Simulation summary

formula & symmetry & case & functional & result \\
\hline
Pb4SnSe3Te2 & #166 & - & PBEsol & formation energy per atom -0.45 eV atom⁻¹ \\
MgZn4STe4 & I-4m2 & +3% uniaxial strain along [110] & LDA & hole effective mass (harmonic mean over directions) 0.231 mₑ \\